| Compound | Case | Method | Quadrupole coupling eQVzz/h of ¹¹B [MHz] | Net spin on the atom (in its Voronoi cell) [electrons] |
|---|---|---|---|---|
| cubic boron nitride | complex of C replacing B and a H interstitial, charge +1, spin 1/2, about C3v symmetry, nucleus: B with 4 N at 1.53 to 1.57 Å, 3.0 Å from the atom with the most spin, mean of 3 alike | r2SCAN on HSE06 geometries | -0.37 | -0.002 |